SrPtTeO6 in P312 was studied in DFT-r2SCAN, where its shear elastic modulus equals 47.9 GPa, its modulus of elasticity in tension equals 125 GPa, its Poisson's ratio equals 0.31, its theoretical density equals 6.56 g/cc, its hydrostatic bulk modulus equals 98.0 GPa and its universal anisotropy index A^U equals 0.76.